First-principles data

formula  symmetry  system  theory  result
TiMoS3Se  R3m  -  r2SCAN+D3(BJ)  elastic constant C33 48.41 GPa; elastic constant C44 12.71 GPa; Poisson's ratio (Hill average) 0.251
Y3BiO6  R-3  -  r2SCAN  elastic constant C33 201.2 GPa; elastic constant C44 55.77 GPa; Poisson's ratio (Hill average) 0.325; longitudinal speed of sound in a polycrystal 5.955 km/s; transverse speed of sound in a polycrystal 3.033 km/s; elastic Debye temperature 405.3 K
ZrPt6Al  P4/mmm  -  HSE06  elastic constant C33 322.7 GPa; elastic constant C44 125.5 GPa; Poisson's ratio (Hill average) 0.333; longitudinal speed of sound in a polycrystal 4.580 km/s; transverse speed of sound in a polycrystal 2.292 km/s; elastic Debye temperature 307.8 K
RbLiZnTe2  I-4m2  -  r2SCAN  elastic constant C33 36.31 GPa; elastic constant C44 10.56 GPa; Poisson's ratio (Hill average) 0.254; longitudinal speed of sound in a polycrystal 2.982 km/s; transverse speed of sound in a polycrystal 1.712 km/s; elastic Debye temperature 182.5 K
Ru2Cu3PtAl6  P4/mmm  -  PBEsol  elastic constant C33 209.6 GPa; elastic constant C44 103.2 GPa; Poisson's ratio (Hill average) 0.313; longitudinal speed of sound in a polycrystal 5.793 km/s; transverse speed of sound in a polycrystal 3.020 km/s; elastic Debye temperature 425.1 K
Sc5RuAg4  P4/mmm  -  r2SCAN  elastic constant C33 128.6 GPa; elastic constant C44 44.64 GPa; Poisson's ratio (Hill average) 0.324; longitudinal speed of sound in a polycrystal 4.793 km/s; transverse speed of sound in a polycrystal 2.444 km/s; elastic Debye temperature 304.9 K
TePCl  P3m1  -  HSE06+D3  elastic constant C33 28.33 GPa; elastic constant C44 10.31 GPa; Poisson's ratio (Hill average) 0.227
Cu2HgSiSe4  I-42m  -  r2SCAN  elastic constant C33 82.64 GPa; elastic constant C44 34.91 GPa; Poisson's ratio (Hill average) 0.329; longitudinal speed of sound in a polycrystal 4.036 km/s; transverse speed of sound in a polycrystal 2.036 km/s; elastic Debye temperature 240.7 K
Ba2Al2O5  P4/mmm  at 20 GPa  HSE06  elastic constant C33 361.3 GPa; elastic constant C44 117.5 GPa; Poisson's ratio (Hill average) 0.290; longitudinal speed of sound in a polycrystal 7.576 km/s; transverse speed of sound in a polycrystal 4.117 km/s; elastic Debye temperature 600.1 K
NbNi2Zn3  P4/mmm  -  PBEsol  elastic constant C33 178.2 GPa; elastic constant C44 126.1 GPa; Poisson's ratio (Hill average) 0.338; longitudinal speed of sound in a polycrystal 5.315 km/s; transverse speed of sound in a polycrystal 2.630 km/s; elastic Debye temperature 375.5 K
ScRuIn5  P4/mmm  -  PBEsol  elastic constant C33 122.0 GPa; elastic constant C44 42.11 GPa; Poisson's ratio (Hill average) 0.309; longitudinal speed of sound in a polycrystal 4.096 km/s; transverse speed of sound in a polycrystal 2.154 km/s; elastic Debye temperature 258.4 K
Sn2PtTe6  P-3m1  -  BEEF-vdW  elastic constant C33 23.33 GPa; elastic constant C44 5.47 GPa; Poisson's ratio (Hill average) 0.331